Calculated properties

According to r2SCAN, one H atom captured by the Ru monovacancy in AlRu (space group Pm-3m, #221) (H next to 1 Ru) has a shortest H-Ru distance of 1.65 Å and a distance of H from the nearest ideal Ru site (a vacated one) of 1.29 Å.
According to r2SCAN, H migration by the interstitial mechanism in RuSi (space group Pm-3m) (at the highest saddle for diffusion in three dimensions, H next to 3 Ru and 2 Si) has a shortest H-Ru distance of 1.68 Å, a shortest H-Si distance of 1.74 Å, a distance of H from the nearest ideal Si site of 1.53 Å and a length of H's hop of 1.09 Å.
At the r2SCAN level, an H guest atom in an interstitial hole of the asymmetric 70° (10 -6 -4 1)/(8 -6 -2 -9) grain boundary of A3 (hcp) Ru (site ranked 14 of 112 from the most stable by a learned potential, 0.99 solute atoms per nm²) shows a shortest H-Ru distance of 1.86 Å, a Bader charge of the H solute of -0.21 e and a Voronoi volume of the H solute of 8.9 Å³.
According to r2SCAN, one H atom captured by the Ru monovacancy in TiRu (space group Pm-3m, #221) (H next to 1 Ru and 4 Ti) has a shortest H-Ru distance of 1.73 Å, a shortest H-Ti distance of 2.16 Å and a distance of H from the nearest ideal Ru site (a vacated one) of 1.35 Å.